## monoclinic hafnia (P21/c), Pd at the Hf position, spin-polarized, total moment 2 μB at charge state +2 and 1 μB at charge state +1
HISS results
mass-weighted displacement ΔQ between the charge states (+2/+1): 3.45 amu^½ Å
largest displacement of an atom between the charge states (+2/+1): 0.17 Å

## β-silicon nitride, vanadium at the Si position, spin-polarized, total moment 2 μB at charge state -1 and 3 μB at charge state -2
HISS results
mass-weighted displacement ΔQ between the charge states (-1/-2): 1.12 amu^½ Å
largest displacement of an atom between the charge states (-1/-2): 0.12 Å

## 4H-silicon carbide (P63mc), N at the C position paired with H at an interstitial site, quasi-cubic C site, spin moment 1 μB in charge state +1 and 0 μB in charge state 0
r²SCAN results
remark: one charge is never the lowest (negative U)
mass-weighted displacement ΔQ between the charge states (+1/0): 1.11 amu^½ Å
largest displacement of an atom between the charge states (+1/0): 0.21 Å

## diamond cubic Si (Fd-3m), Ga on Si's site next to a vacancy of Si, net spin 1 μB at charge 0 and 2 μB at charge -1
r²SCAN results
remark: the spin is unsure
mass-weighted displacement ΔQ between the charge states (0/-1): 2.50 amu^½ Å
largest displacement of an atom between the charge states (0/-1): 0.19 Å